Computed values

When C2H10N2O5 (P21212) (+2.4% biaxial strain in the (100) plane, other dimensions held) is calculated with rVV10, the directionally averaged hole effective mass (harmonic mean) is 4.597 m₀, the elastic strain energy is 2.057 meV/atom and the average in-plane stress (σ_xx + σ_yy)/2 (tensile > 0) is 1.611 GPa.
When BeMg3S4 (I-42m) is calculated with DFT (PBEsol), the directionally averaged hole effective mass (harmonic mean) is 0.627 m₀, the G_VRH is 24.71 GPa, the E_VRH is 65.96 GPa, the elastic constant C11 is 87.77 GPa and the elastic constant C12 is 55.82 GPa.
We ran PBEsol+D3(BJ) on C14H8Te2 (P21/c) and found that its directionally averaged hole effective mass (harmonic mean) is 1.986 m₀.
We ran DFT-LDA on TlF (Fm-3m) and found that its directionally averaged hole effective mass (harmonic mean) is 0.346 m₀.